PET-MAD-S 1.6 (machine-learned potential) predicts that ScV2N2Br (P-6m2) has a formation energy of -1.11 eV atom⁻¹.

MACE-MPA-0 (machine-learned potential) predicts that Nb3Mo (Fm-3m) has a formation energy of -0.05 eV atom⁻¹.

DFT (PBEsol) gives Sr2PbTiO6 (P4/mmm) a formation energy of -2.40 eV atom⁻¹.

DFT-LDA gives TaNb3N4 (R-3m) a formation energy of -1.62 eV atom⁻¹.

DFT-LDA predicts that Mg2SnSe3 (P-3m1) has a formation energy of -0.97 eV atom⁻¹.

r2SCAN meta-GGA predicts that GeTiO4 (P63mc) has a formation energy of -2.46 eV atom⁻¹.

DFT (PBEsol) predicts that Zr2TiN3 (P2/m) has a formation energy of -1.92 eV atom⁻¹.

DFT (PBEsol) predicts that Bi2TaPO8 (Cm) (remark: doubtful: it includes the strain energy of another functional's geometry) has a formation energy of -1.97 eV atom⁻¹.

PBE+U gives KMn2Se2O10 (C2/m) a formation energy of -1.51 eV atom⁻¹.

SevenNet-0 (machine-learned potential) gives RhAgCuIn (Pmmm) a formation energy of -0.09 eV atom⁻¹.

LAK predicts that K2BaGeO4 (I-4) has a formation energy of -2.19 eV atom⁻¹.

DFT-LDA predicts that Sc2Ge2Se5 (P-3m1) (remark: doubtful: it includes the strain energy of another functional's geometry) has a formation energy of -1.07 eV atom⁻¹.

SevenNet-l3i5 (machine-learned potential) gives SrPbHfTiO6 (I-4) a formation energy of -2.84 eV atom⁻¹.

DFT (PBE) predicts that Sc2AlN3 (R3) has a formation energy of -1.53 eV atom⁻¹.

PBE+U predicts that Ba2VO4 (P2_1/c) has a formation energy of -2.97 eV atom⁻¹.

DFT (PBE) gives Ba2SrTi3O9 (P4mm) a formation energy of -3.12 eV atom⁻¹.